Calculated properties

Compound; Symmetry; Functional; ν_VRH; Polycrystalline longitudinal elastic wave velocity v_l [km/s]; S-wave velocity of the polycrystalline material [km/s]; Debye temperature from elastic constants [K]
NaLaAuBi; F-43m, no. 216; GGA-PBEsol; 0.332; 2.939; 1.473; 164.9